DFT results

Compound	System	Functional	Remark	⁷¹Ga quadrupole coupling C_Q (eQV_zz/h) [MHz]
amorphous InGaZnO4 of low density (5.24 g/cm³)	Ga atom (bonded to 4 O; 2.02 Å from the defect) at an O vacancy (charge +2; the missing O was bonded to 2 Ga and 1 Zn; nearest metals Ga at 1.8 Å, Ga at 2.0 Å, Zn at 2.3 Å, Zn at 3.0 Å and Zn at 3.7 Å)	HSE06 on r2SCAN geometries	such values missed their lab check; a learned potential made the glass; includes a lasting rearrangement of the glass	24.0